HSEsol run on Rh2Zr (Pnma, orthorhombic) finished: calculated bandgap energy = 0.00 eV
optB88-vdW run on PdSrP (P63/mmc, hexagonal), S_P, 1 in 8 (remark: doubtful) finished: density of states N(E) averaged over approximately EF ± 0.4 eV = 0.509 states/eV per atom
optPBE-vdW run on Au2VNb2 (I4/mmm, tetragonal), neutral vanadium-on-Au antisite defect, 25-atom cell, from the pure elements (remark: doubtful: it includes the strain energy of another functional's geometry) finished: formation energy E_f = 0.97 eV
r2SCAN meta-GGA run on InPd7Sb2 (I4/mmm, tetragonal), (100) slab, 8.0 Å film finished: WF = 4.47 eV